Calculated properties

crystal	space group	method	ΔH_mix relative to In4GeSb2Se (I-42m) and In4GeSb2S (I-42m) [meV atom⁻¹]
In8Ge2Sb4SeS	Amm2	r²SCAN+D3(BJ)-ATM	0.849